Calculated properties

formula & symmetry & case & functional & remark & result \\
\hline
ZB gallium(III) arsenide & - & C interstitial, charge +1, C2v symmetry, local vibrational mode: the 2nd highest of 2 & RPBE at r2SCAN's lattice & - & harmonic wavenumber (64-site cell, one k-point) 763 cm-1 \\
wurtzite aluminum nitride & P6$_{3}$mc, No. 186 & C-on-Al substitution, charge 0, Cs symmetry, local vibrational mode: the 2nd highest of 3 & PBEsol at r2SCAN's lattice & - & harmonic wavenumber 992 cm-1 \\
alpha-quartz germanium oxide & - & Al-H pair (Al$_{\mathrm{Ge}}$–H$_{\mathrm{i}}$), charge 0, C1 symmetry, local vibrational mode: the 5th highest of 6, in a phonon gap & r2SCAN & its lab check passed, but had no case like this; may lie within the host's longitudinal optical band & harmonic wavenumber 637 cm-1 \\
amorphous InGaZnO$_{4}$ with a surface OH density of 6.9 nm⁻² & - & band of the bend of OH bonded to two Zn (the 3rd highest in wavenumber of 3 such; one mode per cell) at the reacting site before the step O-MoO2Cl* + H2O → O-MoO2(OH)* + HCl (earlier: MoO2Cl2 binds at O-H and loses Cl as HCl), cell area 1.2 nm² & r2SCAN+rVV10 & such values missed their lab check in r2SCAN+rVV10; one small patch, and a learned potential made the glass & harmonic wavenumber 661 cm-1; harmonic wavenumber with D in place of H 494 cm-1 \\
rutile stannic oxide & - & Ga-N pair (Ga$_{\mathrm{Sn}}$–N$_{\mathrm{O}}$), charge +4, C1 symmetry, further mode above the host's phonon bands: the highest of 2, largest on an O with 3 Sn as neighbours & r2SCAN & - & harmonic wavenumber 802 cm-1 \\
3C-silicon carbide & F-43m, No. 216 & B-P pair (B$_{\mathrm{Si}}$–P$_{\mathrm{Si}}$), 3C polytype, charge 0, Cs symmetry, local vibrational mode: the 4th highest of 4, mainly a stretch of C-B, in a phonon gap & r2SCAN & its lab check passed, but had no case like this & harmonic wavenumber 677 cm-1; harmonic wavenumber (¹⁰B in place of ¹¹B at the defect's B) 683 cm-1; harmonic wavenumber (¹³C in place of ¹²C at a C 1.77 Å from the defect's B) 663 cm-1 \\
(0001)-oriented β-Si$_{3}$N$_{4}$ with 6.0 NH$_{2}$ and 6.0 NH surface species per nm² & - & band of the antisymmetric N-C stretch of CH3 bonded to N (one mode per cell) at the reacting site after the step N-H* + SiMe3(NMe2) → N-SiMe2(NMe2)* + CH4, cell area 1.5 nm² & rev-vdW-DF2 & such values missed their lab check in r2SCAN+rVV10; the product may have lower forms & harmonic wavenumber 1160 cm-1 \\
amorphous SiO$_{2}$ with a surface OH density of 4.1 nm⁻² & - & band of the bend of CH bonded to two C and Hf (mixed with the C-C stretch of CH bonded to two C and Hf; the 3rd highest in wavenumber of 6 such; 2 modes per cell) at the reacting site before the step O-H* + (O)2Hf(C5H5)(NMe2)* → (O)3Hf(C5H5)* + HNMe2 (earlier: HfCp(NMe2)3 binds at O-H and loses NMe2 as HNMe2, then the grafted group loses NMe2 as HNMe2 to another O-H), cell area 1.5 nm² & r2SCAN+rVV10 & such values missed their lab check in r2SCAN+rVV10; one small patch, and a learned potential made the glass & harmonic wavenumber (intensity-weighted mean) 1082 cm-1 \\
wurtzite gallium(III) nitride & - & P-vacancy pair (P$_{\mathrm{N}}$–V$_{\mathrm{N}}$), charge +1, C1 symmetry, local vibrational mode: the highest of 3, in a phonon gap & HSE06 at r2SCAN's lattice & its lab check passed, but had no case like this & harmonic wavenumber 475 cm-1 \\
otherwise H-terminated Si(110) & - & band of the symmetric Ge-H stretch of GeH3 bonded to Ge (one mode per cell) at the reacting site after the step Ge2H6(g) → Ge2H5* + H* (at two bonded surface atoms (bare Si and bare Si)), cell area 1.3 nm² & PBEsol & the product may have lower forms & harmonic wavenumber 2069 cm-1 \\
Ir(111)-(2×2)-O (fcc hollow, 1/4 ML) & - & band of the rock of CH3 bonded to C (mixed with the C-C stretch of CH3 bonded to C; one mode per cell) at the reacting site after the step Ru(EtCp)2 → C14H17Ru* + H* (Ru(EtCp)2 dissociates at a C-H bond of an ethyl's CH3), cell area 1.0 nm² & PBEsol & such values missed their lab check in r2SCAN+rVV10; the product may have lower forms & harmonic wavenumber 1053 cm-1 \\
cubic indium sesquioxide & - & Ti-O pair (Ti$_{\mathrm{In}}$–O$_{\mathrm{i}}$), charge +2, C1 symmetry, local vibrational mode: the only one found about its light atoms, mainly a stretch of O-O & r2SCAN & its lab check passed, but had no case like this; further local modes may be missing & harmonic wavenumber 1064 cm-1; harmonic wavenumber (¹⁸O in place of ¹⁶O at the defect's O) 1034 cm-1; harmonic wavenumber (¹⁸O in place of ¹⁶O at an O 1.34 Å from the defect's O) 1035 cm-1 \\